compound & symmetry & system & functional & remark & result \\
\hline
Cr7Ge & Pm-3 & - & HISS & - & DOS near E_F (about ±0.2 eV) 0.460 states/eV per atom \\
MgCu2GeTe4 & I-42m & - & vdW-DF-cx & - & arithmetic mean of the Voigt and Reuss shear moduli 17.73 GPa; Hill Young's modulus E_H 47.55 GPa; stiffness matrix element C11 65.96 GPa; stiffness matrix element C12 44.35 GPa; stiffness matrix element C13 41.58 GPa; stiffness matrix element C33 61.58 GPa \\
Mg2HfZrAu4 & P4/mmm & - & PBEsol & - & resistivity ρ at 300 K 24.9 μΩ cm \\
Ga3AlSeTeS4 & Cm & - & vdW-DF2 & - & DOS near E_F (about ±0.4 eV) 0.089 states/eV per atom \\
GeInSbSe & P3m1 & - & r2SCAN+D3(BJ) & - & V/N 29.6 Å^3/atom \\
TiPdGe & F-43m & - & PBEsol on HSE06 bands+SOC & - & spherically averaged electron mobility μ_n (300 K) 104.6 cm² V⁻¹ s⁻¹; electron mobility at 300 K averaged over directions in the strained plane 104.6 cm² V⁻¹ s⁻¹; μ_n (300 K, normal to strain plane) 104.6 cm² V⁻¹ s⁻¹; hole mobility at 300 K averaged over x, y and z 69.60 cm² V⁻¹ s⁻¹; average μ_h in the strain plane at 300 K 69.60 cm² V⁻¹ s⁻¹; 300 K hole mobility in the direction normal to the strained plane 69.60 cm² V⁻¹ s⁻¹ \\
InGaSSe & R3m & ε_biax = -2% in the (0001) plane & vdW-DF-cx & - & V/N 25.1 Å^3/atom \\
La2NbAsO8 & I-4m2 & - & r2SCAN & - & calculated bandgap 4.89 eV \\
K2PbSe2O8 & R-3m & - & PBEsol & without LO-TO splitting & highest phonon wavenumber at q = 0 (without LO–TO splitting) 876 1/cm \\
GaAlBAs3 & Imm2 & - & PET-MAD-S 1.6 (machine-learned potential) & - & Debye temperature Θ_D from the average sound velocity 423.1 K \\
NbSi4C5 & I-4 & - & PBEsol & without LO-TO splitting & highest phonon wavenumber at q = 0 (without LO–TO splitting) 780 1/cm \\
Au2Ga2Sn & P-3m1 & - & PBEsol & - & formation energy from the elements -0.17 eV/atom \\
ScInW2N6 & Pm & - & HSE06 & - & shortest In–X distance (X in the first shell) 2.134 Å; longest In bond length in the first coordination shell 2.464 Å \\
Pd3TeS3Se2 & Cm & on the lattice of Pt3TeS3Se2 & TPSS & - & calculated bandgap 0.00 eV \\
NiSi2 & Fm-3m & - & optPBE-vdW & - & DOS near E_F (about ±0.2 eV) 0.306 states/eV per atom; average v_F 7.112 10⁵ m/s \\
CaH4O2BrCl & Cm & - & MACE-MPA-0 (machine-learned potential) & doubtful & formation energy from the elements -1.62 eV/atom \\
HfZrNi4B4 & Cmmm & - & r2SCAN & - & DOS near E_F (about ±0.2 eV) 0.515 states/eV per atom \\
GaAl4N2P3 & I-4m2 & -2.4% biaxial strain in the (001) plane & r2SCAN & - & strain-induced change in total energy 10.55 meV atom⁻¹; mean in-plane stress σ_∥ (positive = tensile) -4.537 GPa \\
TlHS & P-1 & - & rVV10 & - & calculated bandgap 0.44 eV \\
Y2CuAl & Fm-3m & - & LDA & - & formation energy from the elements -0.29 eV/atom \\
Mg3CdTeS3 & R3m & [11-20] axis strained by +1%, remaining dimensions unchanged & PBEsol & without LO-TO splitting & highest phonon wavenumber at q = 0 (without LO–TO splitting) 313 1/cm \\
BaZnO2 & P3121 & - & r2SCAN & - & lowest optical phonon frequency at Γ (imaginary shown as negative) 75.96 1/cm; directionally averaged lattice thermal conductivity κ_L at 300 K 2.833 W/(m·K); phonon thermal conductivity perpendicular to the c-axis at 300 K 2.676 W/(m·K); c-axis component of the lattice thermal conductivity tensor at 300 K 3.148 W/(m·K); mean κ_lat of the monoisotopic crystal at T = 300 K 2.842 W/(m·K) \\
LiAg2SbS4 & I-4 & - & PBEsol+D3(BJ) & - & CBM effective mass 0.20 m0 \\
HfNbTi2C4 & P2/m & - & optB86b-vdW & - & V/N 11.0 Å^3/atom \\